monoclinic Sn3Rh2Ca2 (space group C2/m) by r²SCAN → average interband ε₂ between 800 and 2500 nm 22
Ag2TeSe3 (space group Immm) by r²SCAN → average interband ε₂ between 800 and 2500 nm 32
NbAuAl (space group P-6m2) by r²SCAN → average interband ε₂ between 800 and 2500 nm 32
tetragonal SnPd2Zr2 (space group P4/mbm) by r²SCAN → average interband ε₂ between 800 and 2500 nm 32
orthorhombic SnY4Se2S (space group Imma) by r²SCAN+rVV10 → average interband ε₂ between 800 and 2500 nm 13
Nb5Ru6Cu (space group Immm) by r²SCAN → average interband ε₂ between 800 and 2500 nm 54
tetragonal Pt6YGe (space group P4/mmm) by r²SCAN → average interband ε₂ between 800 and 2500 nm 28
tetragonal Rh2CrTi3 (space group P4/mmm) by r²SCAN → average interband ε₂ between 800 and 2500 nm 41
tetragonal GaCo2Ti2 (space group P4/mbm) by r²SCAN → average interband ε₂ between 800 and 2500 nm 38
tetragonal Al2PtLaGe (space group I4mm) by r²SCAN → average interband ε₂ between 800 and 2500 nm 29
orthorhombic Ni4TiHf2Ge4 (space group Immm) by r²SCAN → average interband ε₂ between 800 and 2500 nm 34
LaMgZn2 (space group Fm-3m) by r²SCAN → average interband ε₂ between 800 and 2500 nm 20
orthorhombic Ca8Si11 (space group Imm2) by r²SCAN → average interband ε₂ between 800 and 2500 nm 18
orthorhombic ZnSc2As (space group Amm2) by r²SCAN → average interband ε₂ between 800 and 2500 nm 22
orthorhombic Ti3GeN (space group Cmcm) by r²SCAN → average interband ε₂ between 800 and 2500 nm 33
monoclinic Sn2Ga2Ca3 (space group C2/m) by r²SCAN → average interband ε₂ between 800 and 2500 nm 13
hexagonal PdNiLa2As2 (space group P-6m2) by r²SCAN → average interband ε₂ between 800 and 2500 nm 12
CuSeS (space group P2/m) by r²SCAN → average interband ε₂ between 800 and 2500 nm 11
VGe2 (space group I4/mcm) by r²SCAN → average interband ε₂ between 800 and 2500 nm 41
LaPdSi3 (space group I4mm) by r²SCAN → average interband ε₂ between 800 and 2500 nm 30
trigonal Ga6Zr10C (space group P-31m) by r²SCAN → average interband ε₂ between 800 and 2500 nm 34
tetragonal Rh9WTi2 (space group P4/mmm) by r²SCAN → average interband ε₂ between 800 and 2500 nm 42
orthorhombic RuMn3 (space group Cmcm) by r²SCAN → average interband ε₂ between 800 and 2500 nm 40
tetragonal Pt2LaP2 (space group P4/nmm) by r²SCAN → average interband ε₂ between 800 and 2500 nm 26
ScZrPd2Sn2 (space group R3m) by r²SCAN → average interband ε₂ between 800 and 2500 nm 8.5
orthorhombic Rh6HfY5 (space group Immm) by r²SCAN → average interband ε₂ between 800 and 2500 nm 32
tetragonal GaAu3Ba2Sb4 (space group P-4m2) by r²SCAN+rVV10 → average interband ε₂ between 800 and 2500 nm 17
rhombohedral Pt8Sc3Ca (space group R3m) by r²SCAN → average interband ε₂ between 800 and 2500 nm 39
orthorhombic MoW6Ta5 (space group Immm) by r²SCAN → average interband ε₂ between 800 and 2500 nm 28
Na2Pt3Ga (space group R-3m) by r²SCAN → average interband ε₂ between 800 and 2500 nm 25
tetragonal Sn2CuMgP4 (space group I-4) by r²SCAN → average interband ε₂ between 800 and 2500 nm 6.0
hexagonal Sn6V6Y (space group P6/mmm) by r²SCAN → average interband ε₂ between 800 and 2500 nm 38